Ge₇Si (No. 12) (+0.5% biaxial strain in the (001) plane) was studied in GGA-PBEsol, where its maximum distance from Ge to its first-shell neighbors equals 2.475 angstrom and its perpendicular strain ε⊥ along the (001) normal equals -0.234 %.